Compound, System, Functional, Remark, C_Q(¹⁷O) [MHz], Quadrupole asymmetry parameter η
InGaZnO4 in the amorphous state, "O atom (bonded to 1 In, 1 Ga and 2 Zn; 3.28 Å from the defect) at interstitial H (charge -1; as H on metal; nearest metals Zn at 1.7 Å, Zn at 1.8 Å, Ga at 3.0 Å, Ga at 3.0 Å and Zn at 3.2 Å)", r²SCAN, "such values missed their lab check; a learned potential made the glass; usually not the lowest form at this charge; the sign means little, as η is near 1", -3.11, 0.99